- ordered Zr0.25Ti0.75N (space group Pm-3m, no. 221), dilute Mg solute: r2SCAN (remark: it replaces Zr; with a chemical potential of -2.88 eV for the replaced atom) solution energy relative to the elemental solute -1.87 eV
- Mo, dilute Sr solute: r2SCAN (remark: it replaces Mo) solution energy relative to the elemental solute 4.81 eV, dissolution enthalpy under solute-saturated conditions 4.81 eV, misfit volume ΔV 9.0 Å³ per solute atom, E_bind of the solute with its most strongly bound neighboring vacancy 1.36 eV
- Ti6Ni16Si7 (space group Fm-3m), dilute B solute on Si's site: r2SCAN (remark: with a chemical potential of -1.51 eV for the replaced atom) solution energy relative to the elemental solute -0.43 eV
- NiPdGe (space group P4/nmm, no. 129), dilute As solute: r2SCAN (remark: it replaces Ge; with a chemical potential of -1.06 eV for the replaced atom) solution energy relative to the elemental solute -0.65 eV
- Rh, dilute Au solute: r2SCAN (remark: it replaces Rh) solution energy relative to the elemental solute 0.74 eV, dissolution enthalpy under solute-saturated conditions 0.74 eV, misfit volume ΔV 3.6 Å³ per solute atom, E_bind of the solute with its most strongly bound neighboring vacancy 0.18 eV
- MnFe6Ga6 (space group Immm), dilute Cu solute: r2SCAN (remark: it replaces Fe; with a chemical potential of -0.17 eV for the replaced atom) solution energy relative to the elemental solute 0.38 eV
- HfB12 (space group Fm-3m), dilute Zn solute: r2SCAN (remark: it replaces Hf; with a chemical potential of -3.21 eV for the replaced atom) solution energy relative to the elemental solute 1.89 eV
- V3CP (space group Cmcm, no. 63), dilute Al solute: r2SCAN (remark: it replaces P; with a chemical potential of -1.99 eV for the replaced atom) solution energy relative to the elemental solute -0.03 eV
- NaCl-type MnN, dilute O_N: r2SCAN (remark: with a chemical potential of -0.6 eV for the replaced atom) solution energy relative to the elemental solute -2.96 eV
- Rh2Al5 (space group P63/mmc), dilute Sr solute: r2SCAN (remark: it replaces Al; with a chemical potential of -0.3 eV for the replaced atom) solution energy relative to the elemental solute 1.80 eV
- B20 FeGe (space group P2_13, no. 198), dilute Ga solute: r2SCAN (remark: it replaces Ge; with a chemical potential of 0.0 eV for the replaced atom) solution energy relative to the elemental solute -0.30 eV
- Zr6Co16Si7 G phase, dilute Mo solute: r2SCAN (remark: it replaces Zr; with a chemical potential of -1.74 eV for the replaced atom) solution energy relative to the elemental solute -0.04 eV